First-principles data

PBEsol run on NbS₂ (niobium disulfide), neutral Nb antisite on the S site (NbS) in a sheet, 36-atom supercell finished: density of states within about 0.4 eV of the Fermi level = 0.581 states/eV per atom
SevenNet-0 (machine-learned potential) run on PtPdSi₂ (P2₁/m), Au atom occupying a Pd lattice site (AuPd), -3% biaxial strain in the (010) plane (indexed on the ordered cell), 1 in 8 finished: substitution energy = 1.3 eV
MACE-MPA-0 (machine-learned potential) run on La2O2Bi2Se3S, sheet (remark: doubtful: the cell and its end members may not have kept one structure) finished: energy of mixing from LaOBiS2 and LaOBiSe2 as such sheets = -12.80 meV/atom
LDA run on β-indium monoselenide, Cd atom occupying an In lattice site (CdIn), doped at 1 in 16, biaxially strained by -4.5% in the (0001) plane (remark: doubtful) finished: net spin moment of the cell = 0.001 μB, largest spin moment on one atom = 0.000 μB
PBEsol run on Pd (palladium), (111) slab, 4.5-Å-thick slab finished: surface energy = 1.7 J/m² [lab value: Pd (fcc, Fm-3m): mean surface energy = 2.1 J/m²]
PBE run on AuAg₃ (R3̄m), (112̄0) slab, 5.9-Å-thick slab finished: work function = 4.4 eV
MACE-MPA-0 (machine-learned potential) run on beta-silicon nitride, In atom occupying a Si lattice site (InSi), substitution level 1/12 finished: substitution energy = 5.5 eV
PBE run on Ti₂Sb (I4/mmm), (001) slab, 7.4-Å-thick slab finished: surface energy = 0.9 J/m²
PBE run on LiBiO₃ (lithium bismuthate) (R3̄c), (112̄0) slab, 10.9-Å-thick slab finished: electron affinity = 7.2 eV
PBE run on ordered PbHf₀.₅Ti₀.₅O₃ (I4/m) (remark: doubtful) finished: hole mass (harmonic mean over directions) = 0.649 m_e
PBE run on ordered Sn₀.₂₅Si₀.₂₅Ge₀.₅ (P3m1) finished: density of states within about 0.4 eV of the Fermi level = 0.117 states/eV per atom, highest zone-centre vibration of the computed cell = 360.9 cm⁻¹, energy of mixing from SnSi3 and SnGe3 in the P3m1 structure = 17.51 meV/atom
r²SCAN run on beta-pentalithium aluminate, (010) slab, 9.6-Å-thick slab finished: ionization potential = 5.0 eV
PBE run on RuPt₂ (Immm) finished: lattice constant a = 2.770 Å, lattice constant b = 3.907 Å, lattice constant c = 8.288 Å
PET-OMat-S (machine-learned potential) run on ordered RuP₀.₅As₀.₅ (Pmc2₁), (010) slab, 6.5-Å-thick slab finished: surface energy = 1.8 J/m²
PBEsol run on HfNF (F4̄3m), (110) slab, 16.3-Å-thick slab finished: surface energy = 1.1 J/m²
LDA run on In3GaSe3S (P3m1), neutral In-on-Se antisite (site 3 of 3), 32-atom cell finished: calculated widest gap near the Fermi level = 0.281 eV, calculated gap between filled and empty levels = 0.000 eV
PBEsol run on ordered In₀.₅Ga₀.₅P₀.₅Sb₀.₅ (R3m), neutral Ga monovacancy (VGa), 28-atom supercell, -0.75% in-plane biaxial strain, (0001)-oriented in the ordered crystal's frame finished: mean outward shift of the defect site's first shell of neighbours = -0.411 Å, largest shift of a host atom = 0.452 Å
r2SCAN+D3(BJ) run on ordered HfSe₁.₇₅Te₀.₂₅ (Pm), Bi atom occupying a Se lattice site (BiSe) (site 1 of 7), dopant: Bi, 14.3% finished: calculated gap between filled and empty levels = 0.000 eV
PBEsol run on Rh₂CoNiAl₄ (P4/mmm) finished: net magnetic moment = 0.0 μB per atom
PET-OMat-S (machine-learned potential) run on FeNiAs₄ (R3̄m), Ru atom occupying a Fe lattice site (RuFe), substitution level 1/4 finished: substitution energy = -0.1 eV
PBEsol run on CsTlP₂S₆ (Imm2), (100) slab, 14.2-Å-thick slab finished: electron affinity = 4.0 eV
PET-OMAD-S (machine-learned potential) run on ordered AlP₀.₂₅As₀.₇₅ (Pmm2) finished: formation energy = -0.5 eV per atom
PBEsol+D3(BJ) run on quartz (silica) (P3₂21), (0001) slab, 5.5-Å-thick slab finished: electron affinity = 4.9 eV [lab value: SiO2 (phase not stated): electron affinity = 0.9 eV]
PBE0@PBE run on cubic cesium hexafluoroaluminate, (110) slab, 9.8-Å-thick slab finished: calculated band gap = 7.6 eV
PBE run on ordered Na₀.₅Li₀.₅Sc₂AuO₄ (P1̄) finished: energy of mixing from NaSc2AuO4 and LiSc2AuO4 in the C2/m structure = 4.952 meV/atom
PBEsol run on LiMgPdHg (F4̄3m), (110) slab, 6.9-Å-thick slab finished: density of states within about 0.2 eV of the Fermi level = 0.503 states/eV per atom
MS2 run on TaSi₂ (tantalum disilicide), slab model of the (001) surface, thickness: approx. 8 Å finished: work function = 4.1 eV
r²SCAN run on Mn₂P (dimanganese phosphide) (P6̄2m), Te atom occupying a P lattice site (TeP) (site 1 of 2), substitution level 1/9 finished: density of states within about 0.4 eV of the Fermi level = 0.543 states/eV per atom, spin polarisation near the Fermi level = -54.40 %, net spin moment of the cell = 45.22 μB, largest spin moment on one atom = 3.124 μB
PET-OMAD-S (machine-learned potential) run on GaAl₁₁ (Amm2), neutral interstitial Ga (Gaᵢ), 36-atom cell, Ga-rich growth conditions finished: formation energy = 2.3 eV
r²SCAN run on CaCl₂ (calcium chloride), slab model of the (111) surface, thickness: approx. 8 Å finished: ionization potential = 7.7 eV
MACE-MPA-0 (machine-learned potential) run on ordered Sn₀.₅Si₀.₅O₂ (P2₁) finished: bulk modulus = 25 GPa
WC run on ordered GeSe₀.₇₅Te₀.₂₅, Al atom occupying a Ge lattice site (AlGe) (next to 2 Se and 1 Te) in a sheet, substitution level 1/16 (remark: doubtful) finished: net spin moment of the cell = 0.499 μB, largest spin moment on one atom = 0.155 μB